Calculated properties

[HSE06] La2AgZn (Pm, No. 6): calculated band gap = 0.00 eV
[GGA-PBEsol] Ca4Mg2CoRh3 (C2, No. 5): mean distance from Rh to its 3 nearest neighbours = 2.602 Å, mean distance from Co to its 3 nearest neighbours = 2.561 Å
[GGA-PBEsol] Si (P21/m), neutral Si vacancy (site 1 of 9), 36-atom cell, from the pure elements (remark: doubtful: the cell, or its vacuum, may be too small for this result): formation energy = 2.13 eV
[HSE06] ordered SrPbSi0.75Ge0.25 (Pm, No. 6): calculated band gap = 0.00 eV